Calculated properties

gas-phase dissociation YCl2(OtBu) → YCl(OtBu) + Cl; CCSD(T)//ωB97X-D3(BJ) (remark: not checked against measurements); bond dissociation energy at 0 K: 5.30 eV
the gas-phase dissociation Ta(NtBu)(NH2) → Ta(NH2) + NtBu; CCSD(T)//ωB97X-D3(BJ) (remark: not checked against measurements; spin-contaminated); bond dissociation energy at 0 K: 6.11 eV
gas-phase dissociation BCl2(hfac) → BCl(hfac) + Cl, hfac: hexafluoroacetylacetonato; PBE0-D3(BJ)//ωB97X-D3(BJ) (remark: not checked against measurements); bond dissociation energy at 0 K: 2.54 eV
the gas-phase dissociation Nb(SiMe3)F4 → Nb(SiMe3)F3 + F; r2SCAN-D4//ωB97X-D3(BJ) (remark: not checked against measurements); bond dissociation energy at 0 K: 5.55 eV